Calculated properties

DFT (LDA) gives tetragonal Pd4Te (P-421c) a theoretical density of 11.34 g cm⁻³, an energy relative to competing phases of 70 meV/atom and a N(EF) of 0.39 per eV per atom. In experiments on Pd4Te (primitive cubic), the density is 11.4 g/cm³ (pycnometry).